At the r²SCAN with HSE06 band edges + a hydrogenic model with r²SCAN's band mass level, a Cu interstitial defect (Cu$_\text{i}$) in monoclinic Ga$_{2}$O$_{3}$ (remark: a lower state may be missing; less sure for a partly filled d or f shell; the host's gap may be too narrow) shows a transition level above valence band (+1/0) of 4.17 eV and a transition level below conduction band (+1/0) of 0.03 eV.
At the r²SCAN with HSE06 band edges + a polaron self-interaction correction level, Li on Mg's site in MgAl2O4 spinel (Fd-3m) (remark: the host's gap may be too narrow; this method missed its lab check) shows a transition level above valence band (0/-1) of 1.86 eV and a transition level below conduction band (0/-1) of 5.32 eV.
At the G0W0@r²SCAN + r²SCAN relaxation energies level, interstitial K in ZrO2 (P42/nmc) (remark: a lower state may be missing; the carriers may be the host's own; the host's gap may be too narrow; the carriers probably lie mostly on the host's atoms; not converged with the cell's size; not checked against measurements) shows a transition level above valence band (+1/0) of 5.17 eV.
According to HSEsol, antisite Zn on the In sublattice (ZnIn) in InGaZnO$_{4}$ (P2/m, No. 10) (cation-ordered structure, lowest-energy configuration for each charge state) (remark: not checked against measurements) has a transition level above valence band (+1/0) of 0.06 eV, a pressure coefficient of the transition level's height above the valence band (+1/0) of -13 meV/GPa and a pressure coefficient of the transition level's depth below the conduction band (+1/0) of 36 meV/GPa.
At the r²SCAN+rVV10+SOC level, Se-substitutional As in freestanding ML InSe (remark: such values missed their lab check) shows a transition level above valence band (+1/0) of -0.11 eV, a transition level below conduction band (+1/0) of 2.16 eV, a transition level relative to the vacuum level (+1/0) of -6.35 eV, a transition level above valence band (0/-1) of 0.90 eV, a transition level below conduction band (0/-1) of 1.15 eV and a transition level relative to the vacuum level (0/-1) of -5.34 eV.
According to HSE06 + a hydrogenic model with r²SCAN's band mass, a Zn interstitial defect (Zn$_\text{i}$) in zincblende CdS (remark: a lower state may be missing; this method missed its lab check) has a transition level above valence band (+2/+1) of 2.00 eV, a transition level below conduction band (+2/+1) of 0.11 eV, a transition level above valence band (+1/0) of 2.08 eV and a transition level below conduction band (+1/0) of 0.03 eV.
At the dielectric-dependent range-separated hybrid r²SCAN level, substitutional Hf on the W site in freestanding 2H-WSe$_{2}$ monolayer (remark: such values missed their lab check) shows a transition level above valence band (-1/-2) of 1.86 eV, a transition level below conduction band (-1/-2) of 0.72 eV and a transition level relative to the vacuum level (-1/-2) of -3.91 eV.
At the HSE level, free-standing puckered SnS ML with Zn at one Sn site (remark: the defect holds the carrier little better than the perfect sheet does; one charge is never the lowest in HSE06 (negative U); such values missed their lab check) shows a transition level above valence band (0/-1) of 2.25 eV, a transition level below conduction band (0/-1) of -0.02 eV, a transition level relative to the vacuum level (0/-1) of -2.96 eV, a transition level above valence band (-1/-2) of 2.22 eV, a transition level below conduction band (-1/-2) of 0.01 eV and a transition level relative to the vacuum level (-1/-2) of -2.99 eV.
According to r²SCAN+rVV10+SOC, germanium adatom on a free-standing trigonal-prismatic (2H) WS$_{2}$ monolayer (remark: such values missed their lab check) has a transition level above valence band (+2/+1) of -0.42 eV, a transition level below conduction band (+2/+1) of 2.13 eV, a transition level relative to the vacuum level (+2/+1) of -6.14 eV, a transition level above valence band (+1/0) of 0.50 eV, a transition level below conduction band (+1/0) of 1.21 eV and a transition level relative to the vacuum level (+1/0) of -5.22 eV.
At the HSE level, O on the As site (OAs) in zincblende AlAs (remark: a charge may not be stable; this method missed its lab check) shows a transition level above valence band (+1/0) of 1.39 eV, a transition level below conduction band (+1/0) of 0.69 eV, a transition level above valence band (0/-1) of 1.42 eV and a transition level below conduction band (0/-1) of 0.67 eV.
At the G0W0@r²SCAN + r²SCAN relaxation energies level, an Au interstitial defect (Au$_\text{i}$) in GeSi$_{3}$ (P-4m2, No. 115) (chemically ordered alloy) (remark: a lower state may be missing; spin-orbit coupling matters here, and is left out; less sure for a partly filled d or f shell; a charge may not be stable; not converged with the cell's size; not checked against measurements) shows a transition level above valence band (+1/0) of 0.78 eV and a transition level above valence band (0/-1) of 0.88 eV.
According to HSE, the vacancy–S complex (VO–SO) in quartz (SiO$_{2}$) (P3$_{2}$21, No. 154) (total spin moment of 1 μB in the +1 charge state and 0 μB in the 0 charge state, with a metastable structure in the 0 charge state) (remark: one charge is never the lowest (negative U)) has a transition level above valence band (+1/0) of 4.86 eV and a transition level below conduction band (+1/0) of 2.97 eV.
At the r²SCAN with HSE06 band edges level, Ta on the Zr site (TaZr) in HfZrO$_{4}$ (Cmmm, No. 65) (remark: spin-orbit coupling matters here, and is left out; less sure for a partly filled d or f shell; the host's gap may be too narrow; this method missed its lab check) shows a transition level above valence band (+1/0) of 4.44 eV and a transition level below conduction band (+1/0) of 0.85 eV.
At the DD-RSH-CAM level, an Au interstitial defect (Au$_\text{i}$) in wurtzite AlN (P6$_{3}$mc, No. 186) (remark: a lower state may be missing; spin-orbit coupling matters here, and is left out; less sure for a partly filled d or f shell; this method missed its lab check) shows a transition level above valence band (+1/-1) of 4.95 eV and a transition level below conduction band (+1/-1) of 1.45 eV.
At the rev-vdW-DF2 level, Hf interstitial within a freestanding 1T-HfS$_{2}$ monolayer (remark: a carrier spreads over the cell; the same atoms are lower as another defect; such values missed their lab check) shows a transition level above valence band (+1/0) of 1.02 eV, a transition level below conduction band (+1/0) of 0.20 eV and a transition level relative to the vacuum level (+1/0) of -5.50 eV.
According to r²SCAN with HSE06 band edges, a Co interstitial defect (Co$_\text{i}$) in wurtzite BeO (remark: a lower state may be missing; the guest may have taken a host atom's site; less sure for a partly filled d or f shell; an unsure finite-size correction; the host's gap may be too narrow) has a transition level above valence band (+3/+2) of 1.80 eV and a transition level below conduction band (+3/+2) of 7.77 eV.
According to dielectric-dependent range-separated hybrid r²SCAN, mixed Mo/Te divacancy in a suspended 2H-MoTe$_{2}$ monolayer (remark: such values missed their lab check) has a transition level above valence band (-1/-2) of 1.67 eV, a transition level below conduction band (-1/-2) of 0.23 eV and a transition level relative to the vacuum level (-1/-2) of -3.73 eV.
At the r²SCAN+rVV10 with HSE06 band edges level, H on the Se site (HSe) in As$_{2}$Se$_{3}$ (C2/m, No. 12) (Wyckoff letter i, multiplicity 4, bonded to 3 As, mean bond length 2.64 Å) (remark: this method missed its lab check) shows a transition level above valence band (+1/-1) of 0.59 eV and a transition level below conduction band (+1/-1) of 0.47 eV.
At the HISS level, an Ir interstitial defect (Ir$_\text{i}$) in monoclinic HfO$_{2}$ (P2$_{1}$/c, No. 14) (net magnetization 1 μB (q = +2), 0 μB (q = +1)) (remark: this method missed its lab check) shows a transition level above valence band (+2/+1) of 3.01 eV and a transition level below conduction band (+2/+1) of 3.56 eV.
According to HSE, the Si vacancy (VSi) in 4H-SiC (Si(k) site, total magnetization 2 μ_B (q = -2) and 1 μ_B (q = -3)) has a transition level above valence band (-2/-3) of 2.68 eV and a transition level below conduction band (-2/-3) of 0.46 eV.
According to r²SCAN+rVV10, Zr interstitial within a freestanding 1T-ZrS$_{2}$ monolayer (remark: such values missed their lab check) has a transition level above valence band (+2/+1) of 0.98 eV, a transition level below conduction band (+2/+1) of 0.55 eV and a transition level relative to the vacuum level (+2/+1) of -5.82 eV.
At the r²SCAN level, Au on C's site in C (Fd-3m) (in its lowest form at each charge) (remark: the spin is unsure) shows a transition level above valence band (0/-1) of 3.02 eV, a pressure coefficient of the transition level's height above the valence band (0/-1) of 4 meV/GPa and a pressure coefficient of the transition level's depth below the conduction band (0/-1) of 2 meV/GPa.
According to G0W0@r²SCAN + r²SCAN relaxation energies, As on the Al site (AsAl) in ScAl$_{7}$N$_{8}$ (Cm, No. 8) (chemically ordered alloy, 2a site, 4 N neighbors, mean bond length 1.91 Å) (remark: the host's gap may be too narrow; not converged with the cell's size; not checked against measurements) has a transition level above valence band (+2/0) of 3.22 eV and a transition level above valence band (0/-2) of 4.57 eV.
According to r²SCAN+rVV10 with HSE06 band edges, interstitial Cr in α-GeTe (R3m) (remark: a lower state may be missing; spin-orbit coupling matters here, and is left out; less sure for a partly filled d or f shell; this method missed its lab check) has a transition level above valence band (+1/0) of 0.70 eV and a transition level below conduction band (+1/0) of 0.02 eV.
At the r²SCAN+rVV10 level, the Ga interstitial embedded within the layer of free-standing monolayer GaSe (remark: the same atoms are lower as another defect; such values missed their lab check) shows a transition level above valence band (+1/0) of 1.32 eV, a transition level below conduction band (+1/0) of 1.27 eV, a transition level relative to the vacuum level (+1/0) of -4.76 eV, a transition level above valence band (0/-1) of 1.71 eV, a transition level below conduction band (0/-1) of 0.88 eV and a transition level relative to the vacuum level (0/-1) of -4.37 eV.
According to r²SCAN+rVV10+SOC, the Au adatom defect in free-standing monolayer h-BN (remark: such values missed their lab check) has a transition level above valence band (+1/0) of -0.20 eV, a transition level relative to the vacuum level (+1/0) of -6.24 eV, a transition level above valence band (0/-1) of 2.96 eV and a transition level relative to the vacuum level (0/-1) of -3.08 eV.
According to HSE, W_Hf in free-standing monolayer 1T-HfSe$_{2}$ (remark: such values missed their lab check) has a transition level above valence band (+2/+1) of -0.29 eV, a transition level below conduction band (+2/+1) of 1.65 eV, a transition level relative to the vacuum level (+2/+1) of -6.42 eV, a transition level above valence band (+1/0) of 0.16 eV, a transition level below conduction band (+1/0) of 1.20 eV and a transition level relative to the vacuum level (+1/0) of -5.98 eV.
According to r²SCAN+rVV10, Mo on Zr's site in free-standing monolayer 1T-ZrSe2 (remark: depends on the cell's size; such values missed their lab check) has a transition level above valence band (+1/0) of -0.09 eV, a transition level below conduction band (+1/0) of 0.94 eV and a transition level relative to the vacuum level (+1/0) of -6.08 eV.
At the r²SCAN+rVV10 with HSE06 band edges + a hydrogenic model with r²SCAN's band mass level, S on the Sb site (SSb) in InSb-I (remark: an unsure finite-size correction; spin-orbit coupling matters here, and is left out; this method missed its lab check) shows a transition level above valence band (+1/0) of 0.36 eV and a transition level below conduction band (+1/0) of 0.00 eV.
According to DD-RSH-CAM + a hydrogenic model with r²SCAN's band mass, interstitial Na in wurtzite GaN (P63mc) (remark: a lower state may be missing; this method missed its lab check) has a transition level above valence band (+1/0) of 3.61 eV and a transition level below conduction band (+1/0) of 0.03 eV.
At the HSE level, ruthenium adatom on a free-standing trigonal-prismatic (2H) MoSe$_{2}$ monolayer (remark: the same atoms are lower as another defect; such values missed their lab check) shows a transition level above valence band (+1/0) of 0.83 eV, a transition level below conduction band (+1/0) of 1.15 eV, a transition level relative to the vacuum level (+1/0) of -4.90 eV, a transition level above valence band (0/-1) of 1.81 eV, a transition level below conduction band (0/-1) of 0.17 eV and a transition level relative to the vacuum level (0/-1) of -3.91 eV.
According to DD-RSH-CAM, Si on the N site (SiN) in orthorhombic Ta$_{3}$N$_{5}$ (8f position, CN = 4 (Ta), average neighbour distance 2.12 Å) (remark: a lower state may be missing; an unsure finite-size correction; this method missed its lab check) has a transition level above valence band (+7/+5) of 1.80 eV and a transition level below conduction band (+7/+5) of 0.50 eV.